DFT results

Compound	Space group	Functional	Result
Li5TaO5	C2/m	r²SCAN	ε_STH − ε_VBM 2.28 eV; self-trapped hole (STH) binding energy 0.809 eV
SrAl2S4	Cccm	r²SCAN	ε_STH − ε_VBM 1.05 eV; self-trapped hole (STH) binding energy 0.18 eV
SiCCl3F3	C2/m	r2SCAN+rVV10	ε_STH − ε_VBM 2.65 eV; self-trapped hole (STH) binding energy 0.829 eV
tetragonal Sn2TiO6	P42/mnm	r²SCAN	ε_STH − ε_VBM 1.41 eV; self-trapped hole (STH) binding energy 0.314 eV
rhombohedral ScInB2O6	R-3	r²SCAN	ε_STH − ε_VBM 1.71 eV; self-trapped hole (STH) binding energy 0.54 eV
monoclinic HfSmF7	P21	r²SCAN	ε_STH − ε_VBM 4.42 eV; self-trapped hole (STH) binding energy 2.04 eV; hole polaron migration barrier 0.015 eV
smirnite (Bi2O5Te)	-	r2SCAN+rVV10	ε_STH − ε_VBM 0.93 eV; self-trapped hole (STH) binding energy 0.296 eV
monoclinic LaGeS3	P21/c	r2SCAN+rVV10	ε_STH − ε_VBM 0.68 eV; self-trapped hole (STH) binding energy 0.13 eV
monoclinic In4Si2O9HF3	Pc	r²SCAN	ε_STH − ε_VBM 2.23 eV; self-trapped hole (STH) binding energy 0.876 eV
calcite-type scandium borate	-	r2SCAN+rVV10	ε_STH − ε_VBM 1.91 eV; self-trapped hole (STH) binding energy 0.709 eV
TiW2O8	C2/c	r²SCAN	ε_STH − ε_VBM 1.22 eV; self-trapped hole (STH) binding energy 0.40 eV
monoclinic Sn3Ba2O8	C2/m	r²SCAN	ε_STH − ε_VBM 1.85 eV; self-trapped hole (STH) binding energy 0.63 eV
beta-hafnium molybdate	-	r²SCAN	ε_STH − ε_VBM 1.73 eV; self-trapped hole (STH) binding energy 0.543 eV
tetragonal AlLiGeSe4	I-4	r2SCAN+rVV10	ε_STH − ε_VBM 0.55 eV; self-trapped hole (STH) binding energy 0.10 eV
orthorhombic TaRbB2O6	Pmn21	r²SCAN	ε_STH − ε_VBM 2.81 eV; self-trapped hole (STH) binding energy 1.113 eV
Al5Ho3O12 garnet	-	r²SCAN	ε_STH − ε_VBM 2.04 eV; self-trapped hole (STH) binding energy 0.664 eV
tetragonal NbLaNaKO5	P4/nmm	r²SCAN	ε_STH − ε_VBM 2.63 eV; self-trapped hole (STH) binding energy 0.965 eV
alpha-aluminum oxide	R-3c	r²SCAN	ε_STH − ε_VBM 2.34 eV; self-trapped hole (STH) binding energy 0.80 eV
rhombohedral CaHgC2O6	R-3	r²SCAN	ε_STH − ε_VBM 1.51 eV; self-trapped hole (STH) binding energy 0.54 eV
monoclinic Ta3YO9	P21/m	r²SCAN	ε_STH − ε_VBM 2.37 eV; self-trapped hole (STH) binding energy 1.018 eV
tetragonal barium tungstate	-	r²SCAN	ε_STH − ε_VBM 2.28 eV; self-trapped hole (STH) binding energy 0.597 eV
monoclinic Al2Ag2TeS3	C2	r²SCAN	ε_STH − ε_VBM 0.36 eV; self-trapped hole (STH) binding energy 0.08 eV
dolomite-type MgSnB2O6	-	r²SCAN	ε_STH − ε_VBM 1.93 eV; self-trapped hole (STH) binding energy 0.704 eV
Ba3In2O6	I4/mmm	r²SCAN	ε_STH − ε_VBM 0.84 eV; self-trapped hole (STH) binding energy 0.18 eV